{"compound": "monoclinic Ni5Ir", "space_group": "Cm", "method": "vdW-DF", "density of states within about 0.2 eV of the Fermi level [states/eV per atom]": 1.684, "spin polarisation near the Fermi level [%]": -59.50, "largest spin moment on one atom [μB]": 0.732}
{"compound": "TiPdNiAu", "space_group": "I-4m2", "system": "(100) surface, 5.8 Å film", "method": "GGA-PBEsol", "density of states within about 0.2 eV of the Fermi level [states/eV per atom]": 0.985}
{"compound": "orthorhombic CuIrZr", "space_group": "Cmcm", "method": "vdW-DF3-opt1", "density of states within about 0.2 eV of the Fermi level [states/eV per atom]": 0.590}
{"compound": "monoclinic Al3Ag8(001) slab", "space_group": "C2/m", "system": "10.1 Å film", "method": "r²SCAN", "density of states within about 0.2 eV of the Fermi level [states/eV per atom]": 0.285}
{"compound": "Hf2Au3", "space_group": "P4/nmm", "system": "(101) surface, 10.2 Å film", "method": "GGA-PBEsol", "density of states within about 0.2 eV of the Fermi level [states/eV per atom]": 0.643}
{"compound": "tetragonal InFe2Hf3", "space_group": "P4/mmm", "method": "HSE", "density of states within about 0.2 eV of the Fermi level [states/eV per atom]": 0.416}
{"compound": "SrAuAs", "space_group": "P-6m2", "system": "(11-20) surface, 6.7 Å film", "method": "WC", "density of states within about 0.2 eV of the Fermi level [states/eV per atom]": 0.178}
{"compound": "tetragonal Bi2Zn2Ba", "space_group": "I4/mmm", "method": "r²SCAN", "density of states within about 0.2 eV of the Fermi level [states/eV per atom]": 0.252}
{"compound": "trigonal AgCo2(10-10) slab", "space_group": "P-3m1", "system": "9.1 Å film", "method": "r²SCAN", "density of states within about 0.2 eV of the Fermi level [states/eV per atom]": 0.672, "spin polarisation near the Fermi level [%]": -63.09, "largest spin moment on one atom [μB]": 2.093}
{"compound": "VSe2", "space_group": "P63/mmc", "system": "sheet, 4 layers", "method": "r2SCAN+D3(BJ)", "density of states within about 0.2 eV of the Fermi level [states/eV per atom]": 0.348, "spin polarisation near the Fermi level [%]": 61.24, "largest spin moment on one atom [μB]": 1.269}
{"compound": "Sr2Ir2CuSi3", "space_group": "Amm2", "system": "(010) surface, 8.4 Å film", "method": "r²SCAN", "density of states within about 0.2 eV of the Fermi level [states/eV per atom]": 0.574}
{"compound": "orthorhombic Al3Zn2Y3(110) slab", "space_group": "Cmcm", "system": "8.1 Å film", "method": "HSE", "density of states within about 0.2 eV of the Fermi level [states/eV per atom]": 0.540}
{"compound": "orthorhombic ordered Zr0.5Ti1.5N(010) slab", "space_group": "Amm2", "system": "13.9 Å film", "method": "r²SCAN", "density of states within about 0.2 eV of the Fermi level [states/eV per atom]": 0.631}
{"compound": "CrHfP", "system": "(001)-oriented slab, about 8 Å thick, with Zr for the outermost Hf", "method": "HISS", "density of states within about 0.2 eV of the Fermi level [states/eV per atom]": 0.195}
{"compound": "tetragonal In3ZnBa(100) slab", "space_group": "I4mm", "system": "7.1 Å film", "method": "r2SCAN+rVV10", "remark": "doubtful", "density of states within about 0.2 eV of the Fermi level [states/eV per atom]": 0.645}
{"compound": "monoclinic Ga4Au2Sc3(001) slab", "space_group": "C2/m", "system": "21.9 Å film", "method": "rev-vdW-DF2", "density of states within about 0.2 eV of the Fermi level [states/eV per atom]": 0.497}
{"compound": "Al3Ti2", "system": "(100)-oriented slab, about 8 Å thick ({110} on the underlying cubic axes), with Si for the outermost Al", "method": "GGA-PBEsol", "density of states within about 0.2 eV of the Fermi level [states/eV per atom]": 0.859}
{"compound": "tetragonal Au2PtY(100) slab", "space_group": "I4/mmm", "system": "6.1 Å film", "method": "r²SCAN", "density of states within about 0.2 eV of the Fermi level [states/eV per atom]": 0.553}
{"compound": "hexagonal GaCoY(10-10) slab", "space_group": "P-62m", "system": "17.9 Å film", "method": "HSE12s", "density of states within about 0.2 eV of the Fermi level [states/eV per atom]": 0.533}
{"compound": "Zr2TiAl3", "space_group": "P63/mmc", "system": "(10-10) surface, 14.0 Å film", "method": "r²SCAN", "density of states within about 0.2 eV of the Fermi level [states/eV per atom]": 0.972}
{"compound": "orthorhombic RhTi3(001) slab", "space_group": "Cmcm", "system": "13.1 Å film", "method": "r2SCAN+SOC", "density of states within about 0.2 eV of the Fermi level [states/eV per atom]": 1.051}
{"compound": "NiScC2", "system": "(100)-oriented slab, about 8 Å thick, with Cu for the outermost Ni", "method": "rMS-RPBEl", "density of states within about 0.2 eV of the Fermi level [states/eV per atom]": 0.480, "spin polarisation near the Fermi level [%]": 27.92, "largest spin moment on one atom [μB]": 0.184}
{"compound": "Hf2CSi", "space_group": "P63/mmc", "system": "(11-20) surface, 8.1 Å film", "method": "HSE", "remark": "doubtful", "density of states within about 0.2 eV of the Fermi level [states/eV per atom]": 0.443}
{"compound": "Y2CoAl4Ge2", "system": "(001) film, about 10 Å thick (on the ordered crystal's own axes), with Sc for the outermost Y", "method": "r²SCAN", "density of states within about 0.2 eV of the Fermi level [states/eV per atom]": 0.568}
{"compound": "Y4Ga2O", "space_group": "I4/mmm", "system": "(100) surface, 4.5 Å film", "method": "GGA-PBEsol", "density of states within about 0.2 eV of the Fermi level [states/eV per atom]": 0.706}
{"compound": "rhombohedral AuMg2Ba(11-20) slab", "space_group": "R3m", "system": "7.2 Å film", "method": "r2SCAN+SOC", "density of states within about 0.2 eV of the Fermi level [states/eV per atom]": 0.601}
{"compound": "monoclinic WTi2(010) slab", "space_group": "P2_1/m", "system": "4.5 Å film", "method": "N12", "density of states within about 0.2 eV of the Fermi level [states/eV per atom]": 1.621}
{"compound": "monoclinic Bi2Ir", "space_group": "C2/m", "method": "TM", "density of states within about 0.2 eV of the Fermi level [states/eV per atom]": 0.502}
{"compound": "monoclinic SnIn2Ag8(110) slab", "space_group": "C2/m", "system": "8.1 Å film", "method": "HSE", "density of states within about 0.2 eV of the Fermi level [states/eV per atom]": 0.279}
{"compound": "tetragonal Ni2PdCo(100) slab", "space_group": "I-4m2", "system": "3.6 Å film", "method": "PBEsol+SOC", "density of states within about 0.2 eV of the Fermi level [states/eV per atom]": 1.583, "largest spin moment on one atom [μB]": 1.964, "largest orbital moment on one atom, in size [μB]": 0.090}
{"compound": "monoclinic Sn2CuPdLa(010) slab", "space_group": "P2_1/m", "system": "8.9 Å film", "method": "HSE", "density of states within about 0.2 eV of the Fermi level [states/eV per atom]": 0.489}
{"compound": "tetragonal In2Ir2La(100) slab", "space_group": "I4/mmm", "system": "4.3 Å film", "method": "GGA-PBEsol", "density of states within about 0.2 eV of the Fermi level [states/eV per atom]": 0.526}